{"compound": "TiVO4", "space_group": "I-4m2", "system": "+2.25% biaxial strain in the (110) plane", "method": "PBEsol", "strain along the (110) plane normal [%]": -2.369}
{"compound": "Pb₂ZrHfO₆", "space_group": "P4mm, tetragonal", "method": "PBE", "density [g/cm^3]": 8.791, "mean nearest-neighbour distance [Å]": 2.148, "lattice parameter a [Å]": 5.878, "c lattice constant [Å]": 4.264, "smallest separation between any lead atom and another atom [Å]": 2.589}
{"compound": "Y₂CoZn₄Pb₄", "space_group": "Pmm2, orthorhombic", "method": "PBE", "average volume per atom [A^3/atom]": 22.4}
{"compound": "CoNi₃SiV₃", "space_group": "Pm, monoclinic", "method": "PBEsol", "E_form [eV atom⁻¹]": -0.27}
{"compound": "InGa₂AlS₆", "space_group": "Cm, monoclinic", "method": "PBEsol", "density [g/cm^3]": 3.902, "mean nearest-neighbour distance [Å]": 2.312, "lattice parameter a [Å]": 15.81, "cell length b [Å]": 3.686, "c lattice constant [Å]": 7.070, "conventional unit-cell parameter β [deg]": 102.0}
{"compound": "FeCoPtNi", "space_group": "Pmmm, orthorhombic", "system": "+3.6% [001]/[010] shear strain", "method": "PBEsol", "mean nearest-neighbour distance [Å]": 2.532, "shortest center-to-vertex distance in the Ni coordination polyhedron [Å]": 2.532, "maximum distance from Ni to its first-shell neighbors [Å]": 2.625}
{"compound": "PbSi₃Ge₄", "space_group": "P3m1, trigonal", "method": "PBE", "near-Fermi-level density of states (DOS, window half-width ≈ 0.2 eV) [states/eV per atom]": 0.155}
{"compound": "ZnWO₄", "system": "freestanding sheet, both in-plane lattice constants changed by +2%", "method": "PBEsol", "electron affinity (EA) [eV]": 4.24}